Simulation summary

AgInUTe3 (Cmcm) by r2SCAN+rVV10 => largest spin moment within a sphere 2.28 μB, mean spin splitting in the top 1 eV of filled states 0.011 eV, mean spin splitting in the bottom 1 eV of empty states 0.010 eV, largest spin polarisation of a current 6 %, best other order less best altermagnet -0.5 meV per magnetic atom
TiW4Cr (C2/m, no. 12) by DFT-r2SCAN => states at Fermi level with spin-orbit coupling 0.49 per eV per atom, cohesive energy with spin-orbit coupling 6.39 eV/atom
MgCo6Ga6 (Immm, no. 71) by DFT-r2SCAN => resistivity times mean free path along worst axis 20.6 ×10⁻¹⁶ Ω m², spin polarisation of current 24 %
Rh5Pt4Zn (Pmmm, no. 47) by DFT-r2SCAN => interband ε2 (3 eV) 13, interband ε2 (5 eV) 4.7
RbKCu2F8 (I-4, no. 82) by DFT-r2SCAN => distance to the next valence band 0.00 eV
C4H9Br2NO2 (P212121, no. 19) by r2SCAN+rVV10 => electrons per atom (filled shells, C 2p) 2.6, band centre from the valence band top (filled shells, C 2p) -5.40 eV, electrons per atom (filled shells, H 1s) 0.6, band centre from the valence band top (filled shells, H 1s) -5.73 eV, electrons per atom (filled shells, O 2p) 4.3, band centre from the valence band top (filled shells, O 2p) -3.86 eV
AgAuIn2S4 (I-42m, no. 121) by r2SCAN+rVV10 => field gradient Vzz (Ag) -3.75 ×10²¹ V/m², field gradient's asymmetry (Ag) 0.00, field gradient Vzz (In) 2.23 ×10²¹ V/m², field gradient's asymmetry (In) 0.00, quadrupole coupling size (In) 41.7 MHz, highest NQR line (In) 6.95 MHz
ZrAu6Ga (C2/m, no. 12) by DFT-r2SCAN => field gradient Vzz (Zr) -2.82 ×10²¹ V/m², field gradient's asymmetry (Zr) 0.92, quadrupole coupling size (Zr) 12.0 MHz, highest NQR line (Zr) 3.21 MHz, field gradient Vzz (Ga) 5.61 ×10²¹ V/m², field gradient's asymmetry (Ga) 0.66
KTl (P63/mmc) by DFT-r2SCAN => mean Bader charge (K) 0.71 e, mean Bader charge (Tl) -0.71 e
K3Bi2ScTe6 (C2/m, no. 12) by r2SCAN+rVV10 => formation energy -0.98 eV/atom
NaAg3Cl4 (I-42m, no. 121) by r2SCAN+rVV10 shifted to the HSE06 gap => refractive index at long wavelengths 1.91, electronic permittivity 3.65, refractive index at 589 nm 1.96, birefringence at long wavelengths 0.124, birefringence at 589 nm 0.137, Abbe number 24
Hf4RhIn (P4/mmm, no. 123) by DFT-r2SCAN => interband ε2 (3 eV) 16, interband ε2 (5 eV) 8.9
C7H13BCl3NTi (P21) by DFT-HSE06 => calculated least direct gap 3.01 eV, calculated band gap with spin-orbit coupling 2.99 eV
Ag3Zn3Al2 (C2/m, no. 12) by DFT-r2SCAN => wavelength (dip in reflectance) 620 nm, reflectance (dip in reflectance) 69 %
Zn2OF2 (Ibam, no. 72) by r2SCAN+SOC => valence spin splitting 0.00 meV, valence spin splitting coefficient α 0.00 eV Å, conduction spin splitting 0.00 meV, conduction spin splitting coefficient α 0.00 eV Å
SrCaS2 (P63/mmc) by r2SCAN+rVV10 => mean Bader charge (Sr) 1.50 e, mean Bader charge (Ca) 1.52 e, mean Bader charge (S) -1.51 e